- Cd2PtAg (P4/mmm): HSE06 calculated energy gap 0.0 eV
- Ca3Ga2P4 (C2/c): HSE06 calculated energy gap 1.7 eV
- NbTaCN (P31m): HSEsol calculated energy gap 0.0 eV
- Li₃Ti₃Ir₃SnSi₂ (Imm2), +0.75% isotropic strain within the (100) plane: r2SCAN calculated energy gap 1.2 eV
- Cs₂Pd₂PtSe₄ (Fmmm), (010) biaxial strain, ε_∥ = +1.5%, ε_⊥ = 0: HSE06 calculated energy gap 1.9 eV
- YCd₂SbO₆ (R3): ωB97X calculated energy gap 8.5 eV
- Al2B3As3Sb2 (Imm2), at 16 GPa: mBEEF calculated energy gap 0.0 eV
- BaSrAgBi (F-43m), +1.5% isotropic strain within the (111) plane: AM05 calculated energy gap 0.0 eV